Computed values

SevenNet-l3i5 (machine-learned potential) gives an isolated sheet of MoS₂ (-0.8% in-plane uniaxial strain perpendicular to the shortest lattice vector) a strain energy per atom of 0.540 meV/atom and a uniaxial membrane stress (negative in compression) of -0.741 N/m. rev-vdW-DF2 predicts that SnGe₂C in P3m1 has a ΔH_f of 0.47 eV/atom. PBE predicts that InAlN₂ in P3m1 (remark: doubtful: it includes the strain energy of another functional's geometry) has a ΔH_f of -0.50 eV/atom. PBE+D3(BJ) predicts that monoclinic InSe (at 0.5 gigapascals) (remark: doubtful: this method may have relaxed the cell to another structure than the given one) has a length of lattice vector a of 12.17 Å, a lattice constant b of 4.132 Å, a c lattice constant of 4.155 Å, a calculated density of 6.568 g cm⁻³, a mean nearest-neighbour distance of 2.676 Å and a minimum distance from Se to its nearest neighbors of 2.676 Å. When InSe (rhombohedral, R3m) at ambient pressure is measured, the density is 5.59 g/cm³.